Calculated properties

Q: What does RPBE on r2SCAN+rVV10 geometries give for a short-circuited VN(111)/HfO₂(111)/VN(111) capacitor with a ferroelectric Pca2_1 film and V-terminated electrodes (abrupt monodomain MFM stack, ferroelectric of 6 cation layers, rs-VN strained to its lattice, P with respect to cubic fluorite) (remark: not checked against measurements; the electrode is strained by up to 7.3%; an electrode reconstructed)?
A: The out-of-plane electric field in the film (negative if it opposes the polarization) is 1.0 MV/cm.